- Si2CGe in Pmc21, -1.5% equibiaxial strain in (100), other strain components zero: SCAN D(E) averaged from about 0.2 eV below to about 0.2 eV above E_F 0.056 states/eV per atom